Simulation summary

Q: What does M06-SX give for Ag2CdGeSe2Te2 (C2) (+1% uniaxial strain along [010], other dimensions held)?
A: The calculated band gap is 0.8 eV.

Task: estimate the B1WC result for PtSnO4 (Cmmm) (remark: doubtful).
Answer: calculated band gap 1.1 eV